First-principles data

isolated Rh adatom at an Ta-alloyed A-type step edge on Rh(111) (Ta in alternate edge sites)
functional: transition-state theory on r2SCAN+rVV10 with PBEsol's prefactor
remark: this method missed its lab check on barriers; the slab's magnetism may be an artefact; the added element's arrangement is assumed; the prefactor is assumed, and may be tenfold off
rate per path of descending the step by exchange (25 °C): 100000 s⁻¹
rate per path of descending the step by exchange (100 °C): 3e+06 s⁻¹
rate per path of descending the step by exchange (250 °C): 1.5e+08 s⁻¹
rate per path of descending the step by exchange (400 °C): 1.2e+09 s⁻¹

the aqueous equilibrium [Bi(H2O)8]³⁺ + C2H2N3⁻ ⇌ [Bi(C2H3N3)(OH)(H2O)4]²⁺ + 3 H2O, ligand, in any protonation state: 1,2,4-triazole
functional: ωB97M-V/SMD//B3LYP-D4 with no outer waters
remark: this method missed its lab check; the method's mean absolute error on like measurements is 8.1 log units
log10 of the binding constant at 25 °C: 15.9
standard Gibbs energy of reaction at 25 °C: -90.9 kJ/mol

Cu2O(100) with 5.6 bridging OH per nm² (a model of copper's native oxide), reaction Ru(EtCp)(NC4H4) → C11H12NRu* + H* (by C-H scission; Ru(EtCp)(NC4H4) = (ethylcyclopentadienyl)(pyrrolyl)ruthenium), 1.43 nm² cell, gas at 10 Pa
functional: transition-state theory on rev-vdW-DF2//r2SCAN+rVV10
remark: this method missed its lab check on sticking probabilities; with estimated vibrations
log10 of the rate constant of the reaction from the adsorbed state in s⁻¹ (250 °C): -1.1

adsorbed Hf(HI)NI2 on Hf/N-terminated HfN(100)
functional: rev-vdW-DF2
net Bader charge on the adsorbate: -0.97 e
work function change on adsorption (one adsorbate per 1.03 nm²): 0.70 eV
highest harmonic wavenumber of the adsorbate: 1700 cm-1

one boron atom incorporated substitutionally on the tantalum sublattice 0.9 Å beneath the epsilon-TaN(10-11) surface terminated by nitrogen, off-site relaxation of B
functional: rev-vdW-DF2
height of B above the clean surface's top atoms: -0.58 Å
displacement of B from the lattice site: 1.08 Å
distance from B to the nearest N: 1.44 Å
Bader charge of B: 1.25 e
largest displacement of a host atom: 0.44 Å

gaseous Mo(OSiCl(OSiH3)2)Cl4
functional: ωB97X-D3(BJ)
dipole moment: 2.61 D

gaseous CHF=CH, name: 2-fluorovinyl radical
functional: r2SCAN-D4//ωB97X-D3(BJ)
remark: this method's mean absolute error is over its lab check's limit
adiabatic electron affinity: 1.38 eV

amorphous InGaZnO4 (cooled at 270 K/ps), Ga atom (bonded to 5 O at 1.88 to 1.99 Å), defect-free, quenched sample 4
functional: r2SCAN with semicore states
remark: such values missed their lab check; a learned potential made the glass
quadrupole coupling C_Q of ⁷¹Ga: 10.3 MHz